gas-phase oxidative addition of N₂H₄ to Ni(CO)₃ to form Ni(NH₂)₂(CO)₃ / ωB97X-V (remark: a species has a lower, rearranged form; a species is a high-lying triplet, not what would really form) / N···N separation in the product (cleaved bond): 2.93 Å / product-state N–N bond order from Mayer analysis (bond broken in the reaction): 0.00 / r(Ni–N) of the shorter newly formed bond in the product: 1.84 Å / MBO of the shorter newly formed Ni–N bond in the product: 0.99 / r(Ni–N) of the longer newly formed bond in the product: 2.02 Å / Mayer bond order, Ni–N (longer new bond, product): 0.78